According to r²SCAN-D4//ωB97X-D3(BJ), the gas-phase dissociative ionization e⁻ + AlMePh → AlMe + Ph⁺ + 2 e⁻ (remark: not checked against measurements) has a thermodynamic energy threshold E_thr at 0 K of 10.65 eV.